Calculated properties

| Formula | Symmetry | System | Functional | Remark | Result |
|---|---|---|---|---|---|
| ZrPt₂Se₆ | No. 12 | under biaxial strain of +1.2% in the (001) plane | evGW0@PBEsol | - | calculated min. direct gap 1.232 eV |
| Ga₆NPAs₄ | No. 6 | - | LDA | - | D(E) averaged from about 0.4 eV below to about 0.4 eV above EF 0.037 states/eV per atom |
| Sc₄Li₃Zn | No. 123 | in the Sc₄Pd₃Zn lattice | PBEsol | - | calculated Eg 0.00 eV |
| InScN₂ | No. 164 | - | PBEsol | - | B0 156 GPa |
| MnCoNi₂ | No. 47 | under biaxial strain of +1.5% in the (001) plane | PBEsol | - | calculated Eg 0.00 eV |
| mercuric cyanamide | No. 14 | under biaxial strain of -1.5% in the (001) plane | LAK | - | optical transition energy (median) 6.830 eV |
| ZnGa2SnO6 | R3 | - | DD-r2SCANH | - | calculated min. direct gap 4.692 eV; optical transition energy (median) 12.36 eV |
| LaRuSnSi | P21/m | on the lattice of LaRuGeSi | r2SCAN | - | B0 165 GPa |
| C₈H₆Se₂ | No. 14 | external pressure of 1 GPa | HSE06+D3 | doubtful: two programs disagree under rVV10 | lattice constant a 9.279 Å; lattice parameter b 5.670 Å; unit cell dimension c 7.681 Å |
| Sn4Se3Te | Cmmm | -1.2% biaxial strain in the (010) plane | r2SCAN | - | energy relative to the unstrained structure 3.745 meV/atom; average in-plane stress (tensile positive) -1.786 GPa |
| Co₄PdSi₅ | No. 83 | - | SOGGA | doubtful: it includes the strain energy of another functional's geometry | formation energy -0.57 eV per atom |
| Na₃TaSe₄ | No. 121 | - | GAM | - | Voigt–Reuss–Hill shear modulus 5.18 GPa; VRH Young's modulus 14.22 GPa; elastic modulus C11 25.93 GPa; elastic modulus C12 14.57 GPa; elastic modulus C13 15.67 GPa |